NaBaCdSb (sodium barium cadmium antimonide) (F-43m) by DFT-HSE06 -> theoretical bandgap energy 0.80 eV
Sc8SnP6 (R-3), at 1.5 GPa by DFT-PBEsol -> N(E) within ~0.4 eV of EF 0.607 states/eV per atom, Hill-averaged shear modulus GH 29.81 GPa, Hill-averaged Young's modulus 77.30 GPa, stiffness matrix element C11 108.5 GPa, stiffness matrix element C12 51.19 GPa, stiffness matrix element C13 55.57 GPa